DFT results

Q: What does DFT (r2SCAN) give for an additional C atom in a-Mo2C (averaged over cells) (remark: not checked against measurements; a most stable site has a host atom moved to another place, and a lower one may have been missed; exchange with the host's own atoms wasn't searched, and may be easier; a learned potential made the glass)?
A: The ZPE correction to the diffusion activation energy is -0.02 eV.

Q: What does DFT (r2SCAN) give for an additional N atom in a-Ta50N32O18 (averaged over cells) (remark: not checked against measurements; a site's energy may be too low, if the glass itself settled; a most stable site has a host atom moved to another place, and a lower one may have been missed; a cell of the glass isn't fully settled; the settled glass's own saddles weren't calculated, which makes the barrier unsure; an unconverged hop may be higher; exchange with the host's own atoms wasn't searched, and may be easier; a learned potential made the glass)?
A: The ZPE correction to the diffusion activation energy is -0.01 eV.